With r²SCAN+rVV10, we obtain for RbCaSb (No. 129) a rms displacement along one axis at 0 K (Rb) of 0.061 Å, a rms displacement along one axis at 0 K (Ca) of 0.055 Å and a rms displacement along one axis at 0 K (Sb) of 0.044 Å.
With r2SCAN meta-GGA, we obtain for olivine-type Mg$_{2}$SiSe$_{4}$ (remark: without LO-TO splitting) a highest zone-center phonon frequency of 465 cm-1.
With r²SCAN + SOC, we obtain for p-type carriers in Ca$_{6}$HfO$_{8}$ (No. 225) a Seebeck coefficient at 300 K (doping 1e+18 per cm³) of 754 μV/K, a Seebeck coefficient at 300 K (doping 1e+19 per cm³) of 556 μV/K, a Seebeck coefficient at 300 K (doping 1e+20 per cm³) of 359 μV/K and a Seebeck coefficient at 300 K (doping 1e+21 per cm³) of 174 μV/K.
With r2SCAN meta-GGA, we obtain for CaMg$_{2}$AsP (No. 156) a vibrational free energy (50 K) of 39 meV/atom, a vibrational free energy (100 K) of 37 meV/atom, a vibrational free energy (200 K) of 23 meV/atom, a vibrational free energy (298 K) of -1 meV/atom, a vibrational free energy (600 K) of -116 meV/atom and a vibrational free energy (1000 K) of -328 meV/atom.
With r2SCAN meta-GGA, we obtain for Sc$_{3}$ZrO$_{6}$ (No. 11) (300 K) (remark: metallic, and in good metals electrons carry most of the heat; the lattice part leaves out scattering by electrons, so may be too high) a lattice thermal conductivity (a) of 6.5 W/(m K), a lattice thermal conductivity (b) of 13 W/(m K) and a lattice thermal conductivity (c) of 8.3 W/(m K).
Calculations on CsNdTe2 (R-3m) (at 300 K) with r²SCAN+rVV10 yield a lattice thermal conductivity of 2.0 W/(m K), an isotopically pure lattice thermal conductivity of 2.0 W/(m K), a lattice thermal conductivity in 100 nm grains of 1.6 W/(m K), a lattice thermal diffusivity of 2.0 mm²/s, an isochoric heat capacity of 0.99 MJ/(m³ K) and a heat capacity weighted anharmonic linewidth percent of frequency of 1.7.
With r2SCAN meta-GGA, we obtain for pyrochlore Cu$_{2}$Hg$_{2}$SF$_{6}$ (remark: has imaginary modes; may be too low, without LO-TO splitting) a highest phonon frequency of 413 cm-1.
Calculations on MgPdO3 (R3c) with r2SCAN meta-GGA yield a largest shear thickness coupling k2 of 1.3 %, a largest clamped film e31f of 0.54 C/m² and a largest harvesting figure of 2.1 GPa.
With r2SCAN meta-GGA, we obtain for stillwellite-type SrBPO$_{5}$ an electron Frohlich coupling of 2.86, an electron polaron binding of 174 meV, an electron polaron mass of 0.89 m_e, a hole Frohlich coupling of 5.78 and a mean longitudinal polar phonon of 58 meV.
With r²SCAN+U, we obtain for MgNiO2 (I41/amd) a highest phonon frequency of 646 cm-1, a highest longitudinal phonon frequency at gamma of 646 cm-1, a mean phonon frequency of 364 cm-1, a Debye temperature of the mean phonon frequency of 699 K, a widest phonon gap of 0 cm-1 and a zero point energy of 67.7 meV/atom.
Calculations on n-type conduction in Pm$_{2}$O$_{3}$ (No. 164) with r²SCAN + SOC yield a Seebeck coefficient at 300 K (doping 1e+18 per cm³) of -520 μV/K, a Seebeck coefficient at 300 K (doping 1e+19 per cm³) of -324 μV/K, a Seebeck coefficient at 300 K (doping 1e+20 per cm³) of -144 μV/K and a Seebeck coefficient at 300 K (doping 1e+21 per cm³) of -43 μV/K.
With r2SCAN meta-GGA, we obtain for Ho$_{3}$Au$_{3}$Sb$_{4}$ (No. 220) (300 K) a cubic forces at classical thermal displacements percent of harmonic of 20, a four phonon percent of heat carrying phonons scattering of 5 and a tunnelling percent of conductivity of 9.
Calculations on CrBO$_{3}$ (No. 167) with r²SCAN+U yield a highest mode slope of 4.1 cm-1/GPa, a highest mode Gruneisen parameter of 0.67, a least Gruneisen parameter of modes from 50 cm-1 of -0.05 and a bulk modulus of 207 GPa.
With r²SCAN+U and HSE06, we obtain for In$_{2}$AlCrO$_{6}$ (No. 146) (remark: signs depend on the cell's orientation) a piezoelectric stress coefficient (e11) of 0.06 C/m², a piezoelectric stress coefficient (e14) of 0.00 C/m², a piezoelectric stress coefficient (e15) of 0.17 C/m², a piezoelectric stress coefficient (e22) of -0.11 C/m², a piezoelectric stress coefficient (e31) of 0.40 C/m² and a piezoelectric stress coefficient (e33) of 2.05 C/m².
Calculations on p-type carriers in ZnAu$_{2}$F$_{8}$ (No. 14) with HSE06 + SOC (remark: The holes are so heavy that they may hop rather than move in bands, which the calculation assumes) yield a Seebeck coefficient at 600 K (doping 1e+18 per cm³) of 841 μV/K, a Seebeck coefficient at 600 K (doping 1e+19 per cm³) of 643 μV/K, a Seebeck coefficient at 600 K (doping 1e+20 per cm³) of 444 μV/K and a Seebeck coefficient at 600 K (doping 1e+21 per cm³) of 245 μV/K.
With r²SCAN+rVV10 and r²SCAN, we obtain for CuAu-I-type GaSb$_{0.5}$As$_{0.5}$ a largest longitudinal e of 0.31 C/m², a largest longitudinal d of 3.1 pC/N, a largest shear d of 5.4 pC/N, a size of hydrostatic d of 0.0 pC/N, a largest longitudinal g of 21.6 mV m/N and a largest thickness coupling k2 of 0.5 %.